TASK run on O vacancy near the amorphous Al₂O₃/β-Ga₂O₃(-201) interface, a-Al₂O₃ side, 1.0 Å from interface 2, site with 3 Al nearest neighbors (remark: one site in one model; one charge is only metastable; a lower structure may be missing; the same calculation in HSE06 missed its lab check) finished: (+2/+1) charge transition level above the VBM of β-Ga₂O₃ = 4.42 eV